Calculations on rhombohedral CuCa2B (R3m, rhombohedral) with r2SCAN (remark: doubtful) yield an average Fermi velocity of 3.500 10⁵ m/s and a ρ_0 × λ (∥ c) of 36.07 10⁻¹⁶ Ω m². Calculations on L12 AgPt3 (Pm-3m, cubic) (biaxially strained by +0.8% in the (001) plane) with r2SCAN yield an average Fermi velocity of 4.353 10⁵ m/s, a strain energy E_s of 1.237 meV/atom and an average in-plane stress (tensile positive) of 1.443 GPa.